DFT results

| Compound | Space group | Theory | Exfoliation energy normalised by in-plane area [meV/Å²] | Exfoliation energy [meV/atom] | Monolayer ionization energy [eV] |
|---|---|---|---|---|---|
| monoclinic CrNpSe4 | #10 | r2SCAN+rVV10 | 19.1 | 78 | 6.03 |